Computed values

| Crystal | Space group | Functional | Formation enthalpy [eV atom⁻¹] |
|---|---|---|---|
| monoclinic Mo$_{3}$S$_{7}$ | C2 | r2SCAN+rVV10 | -0.88 |
| rhombohedral Ca$_{2}$Mg$_{4}$NiS$_{7}$ | R$\bar{3}$m | r2SCAN meta-GGA | -1.67 |
| monoclinic Mo$_{2}$O$_{5}$ | C2/c | r2SCAN+U | -1.93 |
| Sc2SnGe | P21/m | r2SCAN meta-GGA | -0.75 |